At the v2-sregTM level, a (100)-oriented surface of BaGa (I4/mmm) (3.7 Å film) shows a work function of 3.45 eV.

At the r²SCAN+rVV10 level, a (001)-oriented surface of MnPt₃Cu (Cmcm) (3.9 Å film) (remark: not the ground state) shows a work function of 5.11 eV.

At the r²SCAN+SOC level, a (001)-oriented surface of ScIrGa (Pnma) (15.0 Å film) shows a work function of 4.49 eV.

At the TASK level, the (10-10) surface of TlAlMo2O8 (P-3m1) (4.8 Å film) shows a work function of 4.49 eV.

At the DFT-PBEsol level, a (101̄0)-oriented surface of C14 Laves phase Mg₂Eu (5.4 Å film) shows a work function of 2.96 eV.

At the DFT-HSE06 level, W incorporated on the Nb sublattice (W_Nb) (site 2 of 2) in a sheet of Nb₂Mo₃Se₁₀ (1 in 4) shows a work function of 5.60 eV.

At the DFT-HSE06 level, a (100)-oriented surface of La₄InTe₃ (I4/mmm) (16.0 Å film) shows a work function of 3.08 eV.

According to HSE03+SOC, a (101̄0)-oriented film of Nb₂Co₃Sn (about 9 Å thick (on the ordered crystal's own axes), with Pt for the outermost Co) has a work function of 4.62 eV.

At the r²SCAN+D3(BJ) level, a freestanding sheet of Mo₃Re₂S₇Te₃ (Cm) (2 layers) (remark: doubtful) shows a work function of 5.26 eV.

According to N12, a (110)-oriented surface of V₂MoMn (F4̄3m) (10.4 Å film) has a work function of 4.29 eV.

At the MS-B86bl level, a (101̄0)-oriented film of YbAuSb (about 8 Å thick) shows a work function of 4.23 eV.

At the HISS level, a (010)-oriented surface of Sr₃In₄Al₂ (C2/m) (4.9 Å film) shows a work function of 2.89 eV.

According to DFT-r2SCAN, a (110)-oriented surface of In₅Sn₆ (C2/m) (16.2 Å film) has a work function of 4.21 eV.

According to DFT-PBEsol, a (101̄1)-oriented surface of CoCu (R3̄m) (4.3 Å film) has a work function of 4.83 eV.

At the DFT-PBEsol level, a (110)-oriented surface of Zr₂FePd (P4/mmm) (6.8 Å film) shows a work function of 3.97 eV.

According to DFT-r2SCAN, a neutral vacant S site (Vac_S) (next to 1 Hf and 2 Sn) in a sheet of HfSn₂S₃Se₃ (27-atom cell) has a work function of 5.08 eV.

According to DFT-r2SCAN, a (110)-oriented film of Zr₅In₃ (about 8 Å thick ({101} on the underlying tetragonal axes), with Al for the outermost In) has a work function of 4.05 eV.

According to DFT-HSE06, a (001)-oriented surface of La₂Rh₂Zn (C2/c) (11.5 Å film) has a work function of 3.31 eV.

According to DFT-PBEsol, a (0001)-oriented film of Sc₄Co₂Au (about 14 Å thick (on the ordered crystal's own axes), with Ti for the outermost Sc) (remark: doubtful) has a work function of 3.16 eV.

Experimentally, TiSi2 (Fddd) has a work function of 3.95 eV. According to DFT-HSE06, a (110)-oriented surface of C49 titanium disilicide (Cmcm) (13.6 Å film) has a work function of 3.32 eV.

According to DFT-r2SCAN, the (001) surface of Sr2Bi3 (Pnna) (9.9 Å film) has a work function of 3.15 eV.

According to DFT-PBEsol, a (010)-oriented surface of ordered WSi₁.₅Ge₀.₅ (Amm2) (9.1 Å film) has a work function of 4.48 eV.

According to optB86b-vdW, a (110)-oriented surface of IrRhZnSi (F4̄3m) (10.4 Å film) has a work function of 5.20 eV.

At the TM level, a (110)-oriented surface of TiRhCuSn (F4̄3m) (8.8 Å film) shows a work function of 4.42 eV.